Within LAK on r²SCAN geometries, an In atom (bonded to 6 O; 3.83 Å from the defect) at interstitial H (charge -1; as a hydroxyl; nearest metals Zn at 2.4 Å, Ga at 2.4 Å, Ga at 2.8 Å, Ga at 3.4 Å and Ga at 3.6 Å) in a-InGaZnO<sub>4</sub> obtained at a quenching rate of 270 K ps⁻¹ (remark: such values missed their lab check, which had only other elements; a learned potential made the glass; metals trap two of the electrons, and in HSE06 such forms are almost never as stable as charge +1; includes a lasting rearrangement of the glass) is found to have a C_Q (e²qQ/h) of ¹¹⁵In of -110 MHz.